DFT results

According to vdW-DF-cx, InB4N2As3 (space group R3m) (remark: doubtful: it includes the strain energy of another functional's geometry) has a heat of formation of 0.1 eV/atom.
According to HSE06, barium hafnium phosphide (BaHfP2) (space group R-3m) has a heat of formation of -1.3 eV/atom.
According to LDA, ordered Mg0.5Zn0.5PbTe2 (space group R3m) has a heat of formation of -0.3 eV/atom.
At the HSE06 level, tungsten vanadium carbide (W3VC4) (space group Amm2) shows a heat of formation of -0.2 eV/atom.
At the PBEsol level, Ta3MoN2 (space group P3m1) shows a heat of formation of -0.8 eV/atom.
At the r2SCAN+SOC level, AuCd-type NbPt shows a heat of formation of -0.7 eV/atom.
At the r2SCAN level, NaICl2 (space group C2/c) shows a heat of formation of -1.2 eV/atom.
According to PBEsol, NaAlSe2 (space group R3m) has a heat of formation of -1.0 eV/atom.
At the AM05 level, BaAg2SiS2Te2 (space group C2) (remark: doubtful: it includes the strain energy of another functional's geometry) shows a heat of formation of -0.6 eV/atom.
At the PBEsol level, Sr2LaFeRu2O9 (space group P-3m1) shows a heat of formation of -2.1 eV/atom.
According to LDA, zirconium nitride (Zr4N) (space group Cmmm) has a heat of formation of -0.9 eV/atom.
At the PET-OMat-S (machine-learned potential) level, cadmium antimonide (CdSb2) (space group I4122) shows a heat of formation of 0.0 eV/atom.
According to PBEsol, ordered ZrTa0.5Nb0.5Ge (space group Immm) has a heat of formation of -0.7 eV/atom.
At the PBEsol level, intermetallic SrPdZn4 (space group F-43m) shows a heat of formation of -0.3 eV/atom.
According to PET-OMat-S (machine-learned potential), HfZr2MoN4 (space group I4/mmm) has a heat of formation of -1.4 eV/atom.
At the optB86b-vdW level, intermetallic LiRh2Al (space group Fm-3m) shows a heat of formation of -0.6 eV/atom.